First-principles data

a-In–Ga–Zn–O with cation ratio In:Ga:Zn = 1:3:6, Zn atom (bonded to 4 O; 3.08 Å from the defect) at an O vacancy (charge 0; the missing O was bonded to 2 Ga and 1 Zn; nearest metals Ga at 1.0 Å, Ga at 2.0 Å, Zn at 2.4 Å, Zn at 3.1 Å and Zn at 3.6 Å)
functional: DFT (r2SCAN)
remark: such values missed their lab check; a learned potential made the glass
⁶⁷Zn quadrupolar coupling constant C_Q: -20.3 MHz
η_Q: 0.78

a-In–Ga–Zn–O with cation ratio In:Ga:Zn = 2:1:3, Zn atom (bonded to 4 O; 3.17 Å from the defect) at interstitial H (charge +1; as a hydroxyl; nearest metals Zn at 2.4 Å, Zn at 2.5 Å, Zn at 2.6 Å, Ga at 2.9 Å and Zn at 3.2 Å)
functional: LAK on r2SCAN geometries
remark: such values missed their lab check; a learned potential made the glass; includes a lasting rearrangement of the glass
⁶⁷Zn quadrupolar coupling constant C_Q: -21.0 MHz

a-In–Ga–Zn–O with cation ratio In:Ga:Zn = 2:1:2, Zn atom (bonded to 4 O; 3.51 Å from the defect) at interstitial H (charge -1; as H on metal; nearest metals Zn at 1.7 Å, Zn at 1.8 Å, In at 3.0 Å, Ga at 3.0 Å and In at 3.2 Å)
functional: LAK on r2SCAN geometries
remark: such values missed their lab check; a learned potential made the glass; usually not the lowest form at this charge; the sign means little, as η is near 1
⁶⁷Zn quadrupolar coupling constant C_Q: -20.2 MHz

amorphous Ga-Zn oxide (Ga:Zn = 1:2), Zn atom (with a share of the trapped electrons; neighbours O at 1.99, 2.01 and 2.11 Å; nearest metal Zn at 2.53 Å; 1.3 Å from the defect) at an O vacancy (charge 0; the missing O was bonded to 1 Ga and 2 Zn; nearest metals Zn at 1.3 Å, Ga at 1.6 Å, Zn at 1.7 Å, Zn at 3.4 Å and Ga at 3.5 Å)
functional: LAK on r2SCAN geometries
remark: such values missed their lab check; a learned potential made the glass
⁶⁷Zn quadrupolar coupling constant C_Q: -17.6 MHz
η_Q: 0.41

amorphous indium zinc oxide with an atomic In:Zn ratio of 1:2, Zn atom (bonded to 4 O; 3.03 Å from the defect) at interstitial H (charge -1; as a hydroxyl; nearest metals Zn at 2.4 Å, In at 2.5 Å, Zn at 2.6 Å, In at 2.7 Å and Zn at 2.7 Å)
functional: HSE06 on r2SCAN geometries
remark: such values missed their lab check; a learned potential made the glass; it may ionize in a larger cell; metals trap two of the electrons, and in HSE06 such forms are almost never as stable as charge +1
⁶⁷Zn quadrupolar coupling constant C_Q: -8.1 MHz

amorphous indium zinc oxide with an atomic In:Zn ratio of 1:5, Zn atom (bonded to 4 O; 3.58 Å from the defect) at an O vacancy (charge +2; the missing O was bonded to 4 Zn; nearest metals Zn at 1.9 Å, Zn at 2.0 Å, Zn at 2.1 Å, Zn at 2.9 Å and Zn at 3.3 Å)
functional: HSE06 on r2SCAN geometries
remark: such values missed their lab check; a learned potential made the glass
⁶⁷Zn quadrupolar coupling constant C_Q: -19.5 MHz

amorphous In-Zn oxide (In:Zn = 1:3), Zn atom (bonded to 4 O; 3.77 Å from the defect) at an O vacancy (charge +2; the missing O was bonded to 1 In and 3 Zn; nearest metals Zn at 2.1 Å, Zn at 2.1 Å, In at 2.5 Å, Zn at 2.8 Å and In at 3.3 Å)
functional: DFT (r2SCAN)
remark: such values missed their lab check; a learned potential made the glass
⁶⁷Zn quadrupolar coupling constant C_Q: -25.6 MHz
η_Q: 0.89

amorphous gallium zinc oxide with an atomic Ga:Zn ratio of 1:5, Zn atom (bonded to 3 O; 3.50 Å from the defect) at an O vacancy holding two H (charge +2; as one H on metal and a hydroxyl; the missing O was bonded to 1 Ga and 3 Zn; nearest metals Ga at 1.8 Å, Zn at 1.9 Å, Zn at 2.5 Å, Ga at 3.2 Å and Zn at 3.2 Å)
functional: LAK on r2SCAN geometries
remark: such values missed their lab check; a learned potential made the glass
⁶⁷Zn quadrupolar coupling constant C_Q: 58.8 MHz